Relaxed structures from a DFT study of these cases:
- HfCl4 adsorbed on a full inhibitor layer of octylphosphonic acid (bound by OctPO3H2 → PC8H18O3* + ½ H2; 5.7 per nm²) on bare Ru(0001)
- the reaction HfCl4 → HfCl3* + Cl* at a full inhibitor layer of octylphosphonic acid (bound by OctPO3H2 → PC8H18O3* + ½ H2; 5.7 per nm²) on bare Ru(0001)
- the reaction [C8H18O3P]* + HfCl4 → Cl* + [C8H18O3P]HfCl3* at a full inhibitor layer of octylphosphonic acid (bound by OctPO3H2 → PC8H18O3* + ½ H2; 5.7 per nm²) on bare Ru(0001)
- HfCl4 adsorbed on a full inhibitor layer of octylphosphonic acid (bound by OctPO3H2 → PC8H18O3* + ½ H2; 5.7 per nm²), less one molecule per cell, on bare Ru(0001)

They can include metastable forms and reference structures, such as a clean host or a free molecule. Learned potentials proposed many of the starting structures, and made any amorphous part.

A slab (C64H144O24P8Ru100), relaxed in r2SCAN+rVV10 with the first 50 atoms held:
340
Lattice="13.485 0 0 -6.7425 11.6784 0 0 0 35" pbc="T T F"
Ru 0 1.557 6
Ru 2.697 1.557 6
Ru 5.394 1.557 6
Ru 8.091 1.557 6
Ru 10.788 1.557 6
Ru -1.349 3.893 6
Ru 1.348 3.893 6
Ru 4.045 3.893 6
Ru 6.742 3.893 6
Ru 9.439 3.893 6
Ru -2.697 6.229 6
Ru 0 6.229 6
Ru 2.697 6.229 6
Ru 5.394 6.229 6
Ru 8.091 6.229 6
Ru -4.046 8.564 6
Ru -1.349 8.564 6
Ru 1.348 8.564 6
Ru 4.045 8.564 6
Ru 6.742 8.564 6
Ru -5.394 10.9 6
Ru -2.697 10.9 6
Ru 0 10.9 6
Ru 2.697 10.9 6
Ru 5.394 10.9 6
Ru 1.348 0.779 8.126
Ru 4.045 0.779 8.126
Ru 6.742 0.779 8.126
Ru 9.439 0.779 8.126
Ru 12.136 0.779 8.126
Ru 0 3.114 8.126
Ru 2.697 3.114 8.126
Ru 5.394 3.114 8.126
Ru 8.091 3.114 8.126
Ru 10.788 3.114 8.126
Ru -1.349 5.45 8.126
Ru 1.348 5.45 8.126
Ru 4.045 5.45 8.126
Ru 6.742 5.45 8.126
Ru 9.439 5.45 8.126
Ru -2.697 7.786 8.126
Ru 0 7.786 8.126
Ru 2.697 7.786 8.126
Ru 5.394 7.786 8.126
Ru 8.091 7.786 8.126
Ru -4.046 10.121 8.126
Ru -1.349 10.121 8.126
Ru 1.348 10.121 8.126
Ru 4.045 10.121 8.126
Ru 6.742 10.121 8.126
Ru 8.097 1.558 10.247
Ru -1.354 3.897 10.248
Ru 1.354 3.893 10.245
Ru -4.044 8.557 10.247
Ru -1.357 8.565 10.245
Ru 0 1.549 10.255
Ru 2.7 1.554 10.255
Ru 5.389 1.563 10.27
Ru 10.787 1.56 10.259
Ru 4.051 3.894 10.26
Ru 6.739 3.895 10.26
Ru 9.44 3.9 10.258
Ru -2.697 6.234 10.253
Ru -0.003 6.233 10.254
Ru 2.694 6.228 10.265
Ru 5.397 6.234 10.26
Ru 8.093 6.233 10.269
Ru 1.347 8.568 10.261
Ru 4.048 8.556 10.253
Ru 6.741 8.561 10.25
Ru -5.396 10.888 10.262
Ru -2.701 10.902 10.272
Ru 0.003 10.889 10.259
Ru 2.696 10.898 10.259
Ru 5.398 10.892 10.265
Ru 1.357 0.767 12.279
Ru 4.044 0.79 12.316
Ru 6.757 0.781 12.27
Ru 9.445 0.784 12.288
Ru 12.136 0.778 12.291
Ru 0.01 3.12 12.271
Ru 2.695 3.113 12.281
Ru 5.395 3.133 12.321
Ru 8.096 3.11 12.274
Ru 10.808 3.141 12.299
Ru 1.311 5.442 12.275
Ru -1.359 5.475 12.266
Ru 4.054 5.475 12.294
Ru 6.742 5.493 12.311
Ru 9.445 5.485 12.32
Ru -2.708 7.77 12.271
Ru -0.031 7.793 12.301
Ru 2.705 7.773 12.307
Ru 5.421 7.777 12.273
Ru 8.088 7.778 12.28
Ru -4.038 10.081 12.317
Ru -1.353 10.114 12.293
Ru 1.363 10.111 12.31
Ru 4.06 10.087 12.291
Ru 6.735 10.086 12.323
O 1.369 0.683 14.387
O 9.464 0.705 14.384
O 12.114 0.859 14.428
O 8.111 3.084 14.361
O 2.719 3.173 14.366
O 11.032 3.223 14.433
O 1.07 5.441 14.365
O 3.979 5.439 14.443
O 1.536 10.103 14.438
O -1.276 10.261 14.366
O 4.152 0.779 14.481
O 6.695 0.771 14.495
O 0.018 2.97 14.528
O 9.335 5.387 14.481
O 0.045 7.781 14.461
O 6.741 10.161 14.5
O 5.268 3.339 14.565
O 2.556 7.471 14.639
O -4.213 10.151 14.551
O 4.017 10.16 14.552
H 6.749 1.731 14.702
H 0.796 2.369 14.663
H 3.222 6.683 14.669
H 4.878 10.612 14.726
H 6.167 4.491 14.791
P 12.098 2.285 14.935
P 3.888 3.965 14.913
O 6.9 5.218 14.877
P 2.659 10.978 14.93
P -1.402 11.653 14.933
P 8.273 4.438 15.025
P 1.117 6.829 14.96
P -5.533 10.962 14.95
H -4.062 9.297 15.128
H -3.095 5.885 15.362
H -0.922 8.372 15.538
O -2.419 6.216 16.065
O -3.949 8.265 16.151
O -1.396 8.478 16.427
P -2.685 7.64 16.65
H 2.896 0.817 16.734
C 12.072 2.213 16.73
C 3.68 4.012 16.703
C 8.679 4.031 16.733
H 9.774 4 16.72
C 1.015 6.615 16.742
C -5.498 11.088 16.741
C 2.615 11.122 16.734
C -1.247 11.466 16.716
H -0.559 10.623 16.816
H 9.072 0.485 16.915
H 8.349 2.996 16.868
H 2.6 3.997 16.885
H -0.014 6.299 16.938
H 4.761 11.239 16.939
H 12.66 1.333 17.005
H 1.354 1.552 17.048
H 11.034 1.985 16.998
H 1.646 5.751 16.964
H 4.05 3.058 17.085
H 5.376 5.305 17.091
H -5.009 10.179 17.109
H 1.8 10.497 17.104
H 6.955 11.044 17.101
H -2.21 11.095 17.083
H 6.962 1.296 17.176
H 0.107 3.672 17.186
H 3.84 6.117 17.168
C 1.954 0.663 17.268
H -1.52 4.301 17.302
C 4.344 5.18 17.433
H 2.443 8.085 17.394
H 0.776 8.646 17.401
H 5.32 1.807 17.497
C -0.908 3.419 17.515
H 4.082 9.724 17.47
C 3.912 10.805 17.476
C 5.996 0.951 17.561
H 8.272 5.956 17.648
C 1.414 7.788 17.624
C 8.196 4.89 17.893
H 7.136 4.695 18.083
C -2.684 7.433 18.435
H -1.989 6.611 18.641
H -3.678 7.09 18.728
C 2.161 0.523 18.766
H 10.385 0.751 18.84
H 10.058 4.827 18.95
C 4.305 4.964 18.94
H -1.302 9.01 18.94
H 5.791 9.274 18.915
C 3.884 11.361 18.897
C 6.146 0.518 19.016
C -0.909 3.093 19.005
H -3.918 11.346 18.952
H 12.718 0.072 19.131
C 9.01 4.569 19.14
C 1.302 7.435 19.102
H -2.989 9.47 19.091
H 0.076 11.328 19.057
H 1.203 0.242 19.215
H 3.684 2.004 19.189
H -0.291 2.202 19.169
H 4.881 4.059 19.176
H 3.275 4.734 19.245
H 11.561 2.811 19.313
H 9.003 3.484 19.302
H 1.901 6.538 19.305
H 0.265 7.163 19.337
C -2.284 8.649 19.263
H 5.176 0.158 19.383
H 2.04 2.592 19.366
C 2.685 1.721 19.538
H 5.851 6.367 19.495
H 3.062 10.903 19.457
H 7.677 1.895 19.63
H 0.6 4.508 19.607
H 4.224 7.009 19.622
H 2.772 8.856 19.718
C 5.192 11.205 19.667
H -1.04 5.09 19.805
C 4.828 6.109 19.796
C 6.671 1.598 19.949
H 6.047 2.497 19.865
C -0.407 4.2 19.916
H 1.128 9.441 19.864
C 5.65 9.766 19.883
C 1.762 8.557 20.017
H 8.377 6.331 20.211
H -5.72 10.123 20.161
C 8.537 5.262 20.407
H 4.857 9.209 20.394
H 11.827 0.031 20.633
H 7.558 4.863 20.701
C -2.25 8.297 20.745
C 6.941 9.637 20.693
H 7.213 8.577 20.752
H -1.608 7.416 20.883
C 2.725 1.38 21.021
H -3.255 7.99 21.067
H 3.366 0.499 21.155
H 1.722 1.061 21.335
H -2.997 5.534 21.256
C 4.799 5.74 21.276
H -0.753 9.729 21.332
C 6.71 1.145 21.403
C -0.388 3.774 21.378
H 5.376 4.816 21.418
H 7.345 0.254 21.481
H 0.26 2.894 21.486
C 1.772 8.182 21.49
H -2.398 10.29 21.539
C 9.524 5.107 21.555
H 3.77 5.483 21.561
H 2.419 7.306 21.629
H 5.705 0.823 21.707
H 4.22 2.79 21.66
H -1.393 3.447 21.671
H 9.713 4.041 21.732
C -1.753 9.41 21.651
H 2.575 3.367 21.841
H 0.769 7.862 21.798
C 3.209 2.478 21.95
H 1.074 5.22 22.021
H 6.367 7.046 21.954
H 8.228 2.509 22.087
H 4.758 7.725 22.116
H 3.24 9.65 22.071
C 6.859 10.201 22.108
H 6.655 11.276 22.071
H -0.585 5.735 22.236
C 5.335 6.798 22.227
H 6.591 3.104 22.295
C 0.08 4.866 22.327
H 1.582 10.168 22.303
C 7.214 2.202 22.375
C 2.251 9.303 22.402
H -4.498 10.449 22.424
H 6.006 9.745 22.627
H 8.831 6.816 22.654
C 9.062 5.76 22.847
C -5.351 9.961 22.902
H -5.126 8.893 22.962
C -1.717 8.991 23.115
H 8.12 5.301 23.173
H -1.039 8.134 23.228
C 3.213 2.024 23.404
H -2.71 8.632 23.411
H 3.837 1.127 23.488
H -2.469 6.151 23.634
H 2.201 1.707 23.683
C 5.301 6.354 23.683
C 7.222 1.718 23.818
C 0.129 4.418 23.781
H 5.875 5.425 23.782
H -0.287 10.46 23.768
H 7.843 0.818 23.881
H 0.826 3.578 23.872
H 2.98 8.011 23.949
C 2.327 8.887 23.865
H -5.425 10.343 23.923
H -1.958 10.962 23.922
C 10.089 5.671 23.965
H 4.272 6.096 23.96
H 6.211 1.403 24.097
H 4.732 3.389 24.118
H -0.852 4.028 24.071
H 10.341 4.619 24.139
C -1.285 10.105 24.053
H 1.337 8.556 24.197
H 3.088 3.982 24.325
C 3.713 3.087 24.369
H 6.89 7.64 24.4
H 1.515 5.944 24.456
H 3.816 10.351 24.454
H 8.743 3.073 24.559
C 5.852 7.398 24.643
H 5.276 8.325 24.589
C 0.539 5.535 24.73
H -0.179 6.359 24.696
C 7.727 2.756 24.808
H 7.094 3.648 24.801
C 2.835 9.994 24.778
H 2.157 10.85 24.769
H -4.108 7.364 25.116
C 9.615 6.307 25.264
H 3.715 2.73 25.401
C -1.28 9.703 25.522
H 8.71 5.816 25.631
H 5.825 7.05 25.677
H -0.59 8.862 25.666
H 7.739 2.368 25.828
H 0.6 5.188 25.764
H -2.274 9.33 25.795
H 2.927 9.655 25.812
H -3.111 6.243 26.046
H 0.116 11.215 26.206
H 5.167 0.018 26.318
C -0.889 10.854 26.439
H -0.904 10.56 27.49

A slab (C64H144O24P8Ru100), relaxed in r2SCAN+rVV10 with the first 50 atoms held:
340
Lattice="13.485 0 0 -6.7425 11.6784 0 0 0 35" pbc="T T F"
Ru 0 1.557 6
Ru 2.697 1.557 6
Ru 5.394 1.557 6
Ru 8.091 1.557 6
Ru 10.788 1.557 6
Ru -1.349 3.893 6
Ru 1.348 3.893 6
Ru 4.045 3.893 6
Ru 6.742 3.893 6
Ru 9.439 3.893 6
Ru -2.697 6.229 6
Ru 0 6.229 6
Ru 2.697 6.229 6
Ru 5.394 6.229 6
Ru 8.091 6.229 6
Ru -4.046 8.564 6
Ru -1.349 8.564 6
Ru 1.348 8.564 6
Ru 4.045 8.564 6
Ru 6.742 8.564 6
Ru -5.394 10.9 6
Ru -2.697 10.9 6
Ru 0 10.9 6
Ru 2.697 10.9 6
Ru 5.394 10.9 6
Ru 1.348 0.779 8.126
Ru 4.045 0.779 8.126
Ru 6.742 0.779 8.126
Ru 9.439 0.779 8.126
Ru 12.136 0.779 8.126
Ru 0 3.114 8.126
Ru 2.697 3.114 8.126
Ru 5.394 3.114 8.126
Ru 8.091 3.114 8.126
Ru 10.788 3.114 8.126
Ru -1.349 5.45 8.126
Ru 1.348 5.45 8.126
Ru 4.045 5.45 8.126
Ru 6.742 5.45 8.126
Ru 9.439 5.45 8.126
Ru -2.697 7.786 8.126
Ru 0 7.786 8.126
Ru 2.697 7.786 8.126
Ru 5.394 7.786 8.126
Ru 8.091 7.786 8.126
Ru -4.046 10.121 8.126
Ru -1.349 10.121 8.126
Ru 1.348 10.121 8.126
Ru 4.045 10.121 8.126
Ru 6.742 10.121 8.126
Ru 2.696 1.553 10.244
Ru 1.351 3.895 10.239
Ru 6.741 8.555 10.243
Ru -0.002 1.552 10.258
Ru 5.394 1.563 10.261
Ru 8.104 1.555 10.258
Ru 10.784 1.558 10.267
Ru -1.354 3.9 10.252
Ru 4.054 3.895 10.253
Ru 6.744 3.894 10.261
Ru 9.437 3.901 10.266
Ru -2.698 6.236 10.279
Ru -0.007 6.232 10.256
Ru 2.7 6.226 10.263
Ru 5.397 6.233 10.259
Ru 8.1 6.233 10.27
Ru -4.041 8.561 10.26
Ru -1.359 8.558 10.274
Ru 1.348 8.561 10.256
Ru 4.051 8.559 10.253
Ru -5.398 10.896 10.253
Ru -2.695 10.901 10.259
Ru 0 10.889 10.253
Ru 2.699 10.901 10.262
Ru 5.395 10.896 10.258
Ru 1.35 0.772 12.285
Ru 4.045 0.795 12.291
Ru 6.757 0.776 12.269
Ru 9.448 0.771 12.324
Ru 12.132 0.774 12.293
Ru 0.008 3.13 12.276
Ru 2.694 3.109 12.258
Ru 5.397 3.124 12.307
Ru 8.097 3.099 12.286
Ru 10.805 3.138 12.295
Ru 1.328 5.44 12.269
Ru -1.346 5.458 12.273
Ru 4.058 5.473 12.304
Ru 6.748 5.487 12.313
Ru 9.446 5.462 12.333
Ru -2.723 7.784 12.35
Ru -0.001 7.781 12.306
Ru 2.722 7.77 12.299
Ru 5.418 7.772 12.268
Ru 8.064 7.784 12.273
Ru -4.048 10.13 12.288
Ru -1.347 10.126 12.29
Ru 1.355 10.104 12.28
Ru 4.069 10.098 12.296
Ru 6.733 10.084 12.284
O 2.71 3.129 14.316
O 1.304 0.674 14.425
O 4.139 0.825 14.416
O 12.103 0.862 14.4
O 8.084 3.048 14.402
O 11.02 3.232 14.405
O 1.173 5.4 14.358
O 6.808 10.03 14.378
O 1.42 10.06 14.359
O -1.313 10.288 14.371
O 9.455 0.612 14.517
O 6.691 0.762 14.505
O 3.991 5.377 14.509
O 0.177 7.73 14.476
O 0.003 2.98 14.562
O 5.273 3.299 14.555
O 9.324 5.334 14.559
O 3.937 10.081 14.602
O -4.174 10.276 14.607
H 6.819 1.716 14.719
H 0.762 2.352 14.677
H 6.108 4.512 14.664
O 6.852 5.236 14.669
O -3.214 8.032 14.67
H 3.801 9.122 14.727
H -3.924 9.279 14.713
H 3.31 6.568 14.759
O 2.663 7.406 14.813
P 5.306 0.014 14.907
P 12.073 2.28 14.918
P 3.879 3.882 14.909
P -5.593 10.931 14.928
P 8.19 4.432 15.008
P 1.212 6.752 15.017
P 2.545 10.868 14.959
H -3.065 5.716 15.488
H -0.608 8.3 15.484
P -2.6 7.729 16.018
O -2.437 6.182 16.163
O -1.237 8.386 16.315
C 11.899 2.185 16.695
C 3.591 3.756 16.682
C 2.326 10.601 16.729
C -5.951 10.979 16.695
H 6.444 11.102 16.682
C -1.439 11.565 16.702
H 10.858 1.863 16.782
H 2.501 3.777 16.785
C 8.207 4.138 16.785
H -0.087 6.08 16.815
C 0.956 6.408 16.766
H 2.55 9.536 16.841
H -1.036 10.571 16.917
H 1.248 10.686 16.893
H 12.502 1.347 17.047
H 3.885 2.741 16.971
H 7.323 3.512 16.96
H 9.075 3.496 16.971
H 1.558 5.514 16.952
H -2.497 11.529 16.979
H 1.287 1.364 17.086
H -1.829 4.293 17.132
H -3.699 9.479 17.054
H 7.702 9.984 17.115
H 7.095 0.932 17.314
H 5.664 1.939 17.328
H 3.887 5.801 17.279
H 7.472 6.082 17.368
H -4.56 7.982 17.394
C -3.567 8.435 17.354
C 6.025 0.929 17.549
H 5.313 4.811 17.468
H 2.507 0.244 17.633
C 1.424 0.385 17.56
C -1.362 3.411 17.573
H -0.29 3.632 17.648
C 4.223 4.804 17.586
H 0.753 8.396 17.593
H 4.16 11.377 17.564
C 8.203 5.342 17.718
H 9.184 5.819 17.681
H 9.515 0.762 17.755
C 1.235 7.449 17.842
C 3.087 11.391 17.78
H 2.313 7.643 17.905
H -1.83 8.746 18.583
C -2.86 8.402 18.71
H 10.468 2.911 18.837
H 13.21 0.457 18.869
C 0.816 0.379 18.958
C 5.813 0.607 19.025
C 11.537 3.138 18.955
C 3.845 4.552 19.041
H 2.77 4.331 19.09
H -0.351 6.736 19.088
H -2.795 7.373 19.08
H 6.874 4.544 19.212
C 7.887 4.961 19.16
C 0.714 6.971 19.192
H 3.153 9.77 19.185
C 2.835 10.82 19.17
H -0.659 11.233 19.194
H 4.739 0.675 19.251
H -3.609 10.309 19.319
H 11.982 2.22 19.357
H 1.079 2.463 19.441
H 4.345 3.639 19.393
H 1.754 10.805 19.361
H -5.743 11.084 19.429
H 8.561 4.158 19.483
H 1.205 6.027 19.463
H -2.277 5.162 19.626
H 3.568 6.583 19.684
C -3.556 9.292 19.729
H 7.661 1.398 19.799
H 6.324 2.532 19.847
H 7.356 6.955 19.765
C 1.31 1.484 19.882
H 5.198 5.987 19.927
H -4.593 8.964 19.868
H 2.405 1.441 19.968
C 6.584 1.479 20.002
C -1.8 4.242 19.991
C 4.142 5.7 19.993
H -0.739 4.483 20.131
C 8.003 6.139 20.117
H 9.026 6.529 20.082
H 0.383 8.912 20.054
H 4.618 11.546 20.133
H 9.987 0.948 20.274
C 0.896 7.977 20.318
C 3.533 11.568 20.297
H 1.956 8.239 20.418
H -1.818 9.673 20.938
C -2.857 9.348 21.079
H -0.414 1.376 21.151
H 10.01 3.597 21.179
C 0.677 1.379 21.263
C 11.073 3.831 21.326
C 6.303 1.095 21.448
C 3.788 5.338 21.428
H 2.759 4.957 21.454
H -0.689 7.21 21.544
H -2.803 8.341 21.513
H 6.52 0.027 21.584
H 5.227 1.209 21.646
H 11.538 2.891 21.648
H 6.633 5.415 21.617
C 7.655 5.811 21.562
H -3.591 11.294 21.604
H 0.931 0.406 21.701
C 0.369 7.473 21.653
H 3.473 9.925 21.686
C 3.218 10.993 21.671
H 0.788 3.457 21.822
H 4.42 4.498 21.753
H 2.135 11.044 21.843
H 8.309 5.007 21.919
H 0.885 6.539 21.917
C -3.558 10.289 22.047
H -2.729 5.806 22.133
H 3.242 7.294 22.132
H 7.145 7.829 22.104
C 1.067 2.479 22.239
H -4.604 9.973 22.161
H 8.165 1.764 22.296
H 6.891 2.971 22.327
H 2.159 2.502 22.359
C -2.272 4.855 22.442
C 3.914 6.479 22.426
H 4.927 6.897 22.393
H 8.811 7.401 22.435
C 7.089 1.901 22.471
C 7.783 7.017 22.482
H 0.005 9.403 22.532
H -1.209 5.072 22.608
H 5.029 11.591 22.669
C 10.688 0.016 22.81
H 10.481 1.094 22.769
C 0.525 8.472 22.791
H 1.582 8.743 22.904
H -1.869 10.7 23.315
C -2.91 10.37 23.42
H -0.684 2.262 23.455
C 0.401 2.3 23.597
H 9.516 4.195 23.58
C 10.58 4.393 23.749
H 2.576 5.602 23.85
C 3.582 6.036 23.846
H 3.085 0.64 23.923
C 6.754 1.513 23.905
C 7.425 6.734 23.934
H -2.866 9.367 23.866
H 6.927 0.437 24.034
H 0.682 1.323 24.005
H 11.017 3.431 24.039
H 6.406 6.337 23.987
H -1.066 7.68 23.989
H 5.681 1.668 24.074
H 4.259 5.223 24.134
C -0.013 7.951 24.117
H 0.472 4.377 24.211
H 3.735 10.081 24.209
C 3.562 11.163 24.184
H 8.077 5.944 24.321
H 2.485 11.301 24.334
H 0.508 7.019 24.374
H 6.888 8.772 24.446
H -4.693 11 24.434
C -3.645 11.313 24.364
C 0.749 3.392 24.597
H -3.132 6.371 24.61
H 2.948 7.954 24.617
H 8.628 2.115 24.811
H 1.823 3.41 24.802
H 7.384 3.364 24.843
C 7.544 7.975 24.809
H 8.566 8.364 24.797
C 7.557 2.288 24.94
C -2.736 5.389 24.887
C 3.654 7.16 24.867
H 4.652 7.606 24.898
H -0.412 9.872 25.033
H -1.681 5.521 25.137
H 5.407 11.649 25.216
C 11.075 0.148 25.318
H 10.923 1.231 25.316
C 0.128 8.95 25.256
H 1.175 9.214 25.423
H 0.229 3.25 25.546
H 4.746 0.033 25.717
H 10.228 5.062 25.789
H 7.277 7.771 25.848
C -3.033 11.368 25.757
H 3.414 6.809 25.873
H 7.291 1.998 25.958
H -0.269 8.552 26.193
H -3.032 10.378 26.221
H 4.022 11.448 26.293
H 3.158 0.366 26.412
